r²SCAN gives hexagonal Mg3ZnAl3Ge2 (P-62m, No. 189) a N(E) within ~0.2 eV of E_F of 0.238 states/eV per atom.